At the TPSS level, Rb2CuAuI6 (I4/mmm) (remark: doubtful: it includes the strain energy of another functional's geometry) shows an energy of formation of -0.74 eV/atom.
At the r²SCAN+SOC level, BaZnSi (P6_3/mmc) shows a density of states within about 0.4 eV of the Fermi level of 0.310 states/eV per atom.
According to HSE06, a thallium atom occupying a germanium lattice site (TlGe) in PdGeS (Pca2_1) (1 of 8 replaced) has a substitution energy of 1.69 eV.
At the LDA level, the (100) surface of TaCoNi (I4mm) (4.7 Å film) shows a density of states within about 0.2 eV of the Fermi level of 1.165 states/eV per atom, a spin polarisation near the Fermi level of -33.28 % and a largest spin moment on one atom of 0.997 μB.
According to MN12-SX, KAlS2 (C2/c) has a calculated band gap of 4.02 eV.
At the r²SCAN+D3(BJ) level, a nanosheet of In2Sb2Se3Te3 (P1) (1 layer thick) (remark: doubtful: it includes the strain energy of another functional's geometry) shows an energy of formation of -0.28 eV/atom.
At the LDA level, Ga4P3Sb (Cm) (remark: doubtful: it includes the strain energy of another functional's geometry) shows an energy of formation of -0.28 eV/atom.
At the r²SCAN level, a bromine atom occupying a sulfur lattice site (BrS) in Cu2ZnSiS2Te2 (C2) (1 of 8 replaced) shows a lattice constant a of 12.71 Å, a lattice constant b of 5.604 Å, a lattice constant c of 5.628 Å, a mean distance from the doped site to its 4 nearest neighbours of 2.619 Å and a change in volume per atom of 2.625 %.
According to r²SCAN, Fe5Ir4 (I4/mmm) (remark: not the ground state; doubtful: two programs disagree under PBEsol) has a lattice constant c of 3.734 Å, a mean distance to the nearest neighbour of 2.638 Å and a mean distance from Fe to its 12 nearest neighbours of 2.658 Å.
At the PBEsol level, BaIr2 (P4_332) shows a density of states within about 0.4 eV of the Fermi level of 0.608 states/eV per atom.
According to SCAN+rVV10, a (0001) surface slab of Co2AlGe2 (thickness: approx. 9 Å, indexing: ordered cell, substitution: Sn for outermost Ge) has a calculated band gap of 0.00 eV.
According to HSE06, LaYGa2Al2(11-20) surface (P-3m1) (4.3 Å thick film) has a calculated band gap of 0.00 eV.